Simulation summary

crystal & space group & method & result \\
\hline
tetragonal NbPd2Al & P4/mmm & DFT-PBEsol & electrical resistivity at 300 K 14.9 μΩ-cm \\
BaAuO2 & C2/m & DFT (r2SCAN) & average distance between Au and its 2 nearest neighbours 2.020 angstrom \\